formula; space group; case; functional; remark; result
clean α-quartz SiO2(0001), reconstructed with Si–O–Si bridges; -; "Cl atom (in Cl3Hf; bonded to Hf; Cl-Hf 2.37 Å) of the adsorbed product of the step HfCl4 → HfCl3* + Cl*, at a coverage of 0.70/nm²"; r2SCAN ΔSCF on r2SCAN+rVV10 geometries; "its lab check passed, but had no case like this; the product may have lower forms"; binding energy Eb of the chlorine 2p3/2 level with respect to the vacuum level of the surface without adsorbates (calibrated to one measured line) 204.14 eV
one Se atom on free-standing monolayer h-BN with a single B vacancy whose 3 rim atoms are replaced by O; -; at the TS for diffusion through the layer; r2SCAN+rVV10; bonds of the sheet break open; "distortion energy of the sheet 6.58 eV; total magnetic moment μ_tot (spin contribution) 0.00 Bohr magnetons"
cubic W; Im-3m, No. 229; Hf randomly substituted for W, 12.0 defects per 100 lattice sites; DFT-PBEsol; -; "typical dNN(Hf–Hf) 2.98 angstrom; typical interatomic distance from hafnium to the closest tungsten atom 2.75 angstrom; typical dNN(W–W) 2.70 angstrom"
lead adatom on ruthenium (10-10); -; -; DFT-PBEsol; -; "nearest-neighbor Ru distance at the saddle point of the minimum-barrier hop 2.67 angstrom; Δz from the clean surface's topmost atom, at the saddle point of the hop with the lowest activation energy 1.87 angstrom; net Bader charge at the saddle point of the lowest-energy hopping path 0.31 e; adatom local spin magnetic moment, magnitude, by Hirshfeld analysis at the saddle of the minimum-barrier hop 0.00 Bohr magnetons"
O at the Σ3(112)[1-10] symmetric tilt GB in fcc Ir; -; 1.38 solute atoms/nm²; DFT (r2SCAN); this method missed its lab check; E_seg at the most stable site (reference: most stable site in bulk Ir, negative = bound) -0.66 eV
SiH3Cl on CH3-precovered (4.8 nm⁻²) Si-terminated tetragonal WSi2(112); -; periodic surface cell of 1.24 square nanometres; r2SCAN+rVV10//rev-vdW-DF2; the same calculation in rev-vdW-DF2 missed its lab check on clean surfaces; "energy of adsorption (negative = exothermic) -0.25 eV; E_ads − E_ads(clean surface), positive if weaker 0.10 eV"
near-interfacial H_i defect in an a-Al2O3/a-Si3N4 stack; -; 0.5 Å deep in the amorphous Al2O3 measured from interface #2, number of bonds: 1 to O for charge +1 e, 2 to Al for charge -1 e; HISS; "one site in one model; the H stays a proton, with its electrons on the stack's own atoms; its depth differs with its charge; the same calculation in HSE06 missed its lab check"; effective correlation energy U_eff at charge state 0 -1.38 eV
hexagonal Ti2AlN; P63/mmc, No. 194; Cl_i, in equilibrium with HCl and H2 at 1 bar each, compound phases excluded; RPBE on rescaled r2SCAN geometries; not checked against measurements; "log10 of the chlorine solubility (atoms per host atom) at 100 °C -49.8; log10 of the chlorine solubility (atoms per host atom) at 400 °C -30.2; log10 of the chlorine solubility (atoms per host atom) at 800 °C -21.0"